First-principles data

We ran r2SCAN on a learned potential's paths on O vacancy (V_O) diffusion in anatase titania (ion charge: -2, path: the easiest that leads in all three directions) and found that its 3D migration barrier is 1.35 eV.